Q: What does MEAM (force field) give for TiNi3 in P63/mmc?
A: The V/N is 12 Å³/atom.

Task: estimate the PBEsol result for Tl4CdHgS4 in P2/m.
Answer: V/N 27 Å³/atom